Calculated properties

In the lab, Ta2O5 (phase not stated) shows a formation enthalpy of -489 kcal/mol, or -3.029 eV/atom (298 K). With r²SCAN, we obtain for tetragonal tantalum(V) oxide (Ta₂O₅) in I4̄m2, tetragonal a formation energy of -3.0 eV atom⁻¹.
Calculations on monoclinic Ba₈K₄SbAs₃O₄ in Pm, monoclinic with HSE06 yield a calculated energy band gap of 1.7 eV.
Calculations on orthorhombic SnIn₂FeO₆ in Ibca, orthorhombic with r²SCAN+U yield a compression modulus of 168 GPa.
With r²SCAN, we obtain for the (051) surface of Pa3O in Immm a γ_surf of 1.5 J/m².